First-principles data

At the r²SCAN level, glaserite-type Rb$_3$Lu(PO$_4$)$_2$ shows a Rb 4p electron count per atom (filled states) of 6.0, a DOS-weighted average of E − E$_{VBM}$ over occupied Rb 4p states of -9.08 eV, a Lu 5d electron count per atom (filled states) of 1.3, a DOS-weighted average of E − E$_{VBM}$ over occupied Lu 5d states of -3.77 eV, a Lu 4f electron count per atom (filled states) of 14 and a DOS-weighted average of E − E$_{VBM}$ over occupied Lu 4f states of -1.81 eV.